First-principles data

HfGeO4 [Pmn21] by AM05 (remark: doubtful: it includes the strain energy of another functional's geometry) => energy of formation -2.5 eV/atom